DFT results

With r2SCAN+rVV10, we obtain for the reaction O-H* + GaCl3 → O-GaCl2* + HCl at a full inhibitor layer of (dimethylamino)trimethylsilane (bound by SiMe3(NMe2) + H* → SiC3H9* + C2H7N; 2.5 per nm²), less one molecule per cell, on amorphous HfO2 with 6.7 OH/nm² (supercell area of 1.19 nm²) (remark: not checked against measurements; one patch of a glass that a learned potential made) a reaction energy from the separated reactants to the adsorbed products of -1.75 eV and a ΔE_r for non-interacting reactants going to non-interacting products of -1.34 eV.